{"compound": "Mn2MoN", "space_group": "R-3m", "method": "DFT (LDA)", "remark": "not the ground state", "net magnetic moment [μB per atom]": 0.58}
{"compound": "SrCuMnGe2 (strontium copper manganese germanide)", "space_group": "I-4m2, No. 119", "system": "+3% uniaxial strain along [001]", "method": "DFT-PBEsol", "net magnetic moment [μB per atom]": 0.65}
{"compound": "Fe2CoNi4 intermetallic", "space_group": "Imm2, No. 44", "method": "hybrid DFT (HSE06)", "net magnetic moment [μB per atom]": 1.59}
{"compound": "MgMnF6 (magnesium manganese fluoride)", "space_group": "P312, No. 149", "method": "SCAN", "net magnetic moment [μB per atom]": 0.38}
{"compound": "CoCr2Se4 (cobalt chromium selenide)", "space_group": "C2/m, No. 12", "method": "OFR2", "net magnetic moment [μB per atom]": 1.00}
{"compound": "FeRhAu intermetallic", "space_group": "P4/nmm, No. 129", "method": "DFT (r2SCAN)", "remark": "doubtful: it relaxed to a cell whose proportions differ from the given one's by over 8%", "net magnetic moment [μB per atom]": 1.43}
{"compound": "Mn3Fe2Co3 intermetallic", "space_group": "Pmm2, No. 25", "method": "hybrid DFT (HSE06)", "net magnetic moment [μB per atom]": 1.43}
{"compound": "C12H10CuN12", "space_group": "P-1, No. 2", "system": "+1.5% biaxial strain in the (001) plane, other dimensions held", "method": "HSE06+D3(BJ)", "net magnetic moment [μB per atom]": 0.03}
{"compound": "VHf2NbO8 (vanadium hafnium niobium oxide)", "space_group": "Cmm2, No. 35", "method": "DFT-PBEsol", "net magnetic moment [μB per atom]": 0.17}
{"compound": "Ti2MnIr2CoAl2", "space_group": "P-4m2, No. 115", "method": "DFT-PBEsol", "net magnetic moment [μB per atom]": 0.01}
{"compound": "gadolinium aluminum garnet (Gd3Al5O12)", "system": "on the lattice of Gd3Ga5O12", "method": "DFT-PBEsol", "net magnetic moment [μB per atom]": 1.05}
{"compound": "vanadium(III) iodide", "system": "2D slab", "method": "r2SCAN+rVV10", "net magnetic moment [μB per atom]": 0.50}
{"compound": "VHfNbS6", "space_group": "R3", "method": "HSE06+D3(BJ)", "net magnetic moment [μB per atom]": 0.22}
{"compound": "RaMoF6 (radium molybdenum fluoride)", "space_group": "R-3m, No. 166", "system": "-2% biaxial strain in the (11-20) plane", "method": "DFT (r2SCAN)", "net magnetic moment [μB per atom]": 0.25}
{"compound": "MnFe3PtNi intermetallic", "space_group": "Pmm2, No. 25", "method": "DFT (LDA)", "remark": "doubtful", "net magnetic moment [μB per atom]": 0.80}
{"compound": "Mn2Ga2Se5", "space_group": "P-3m1", "method": "HSEsol", "remark": "not the ground state", "net magnetic moment [μB per atom]": 1.11}
{"compound": "dhcp cobalt metal", "system": "spins ferromagnetic", "method": "rMS-RPBEl", "net magnetic moment [μB per atom]": 1.71, "experiment": "Co (fcc, Fm-3m): saturation moment per atom 1.7 μB (approximate value)"}
{"compound": "DyCu2Pb2", "space_group": "I4/mmm", "method": "DFT (r2SCAN)", "net magnetic moment [μB per atom]": 0.94}
{"compound": "Cs2FeBrF6", "space_group": "I4/mmm, No. 139", "system": "-2.4% uniaxial strain along [110]", "method": "DFT (r2SCAN)", "net magnetic moment [μB per atom]": 0.50}
{"compound": "Co3PtNi4 intermetallic", "space_group": "Cm, No. 8", "method": "DFT (r2SCAN)", "net magnetic moment [μB per atom]": 1.11}
{"compound": "MnBiO4 (manganese bismuth oxide)", "space_group": "I4_1/amd, No. 141", "system": "spins up-up-down-down", "method": "LDA+U", "net magnetic moment [μB per atom]": 0.00}
{"compound": "Sc6CrIr5", "space_group": "Immm", "system": "at 1.5 GPa", "method": "MVS", "net magnetic moment [μB per atom]": 0.27}
{"compound": "MnRh3Ga2 intermetallic", "space_group": "P-3m1, No. 164", "system": "spins up-up-down-down", "method": "OFR2", "net magnetic moment [μB per atom]": 0.00}
{"compound": "Cd2MnReO6 (cadmium manganese rhenium oxide)", "space_group": "Fm-3m, No. 225", "method": "DFT-PBEsol", "remark": "doubtful", "net magnetic moment [μB per atom]": 0.23}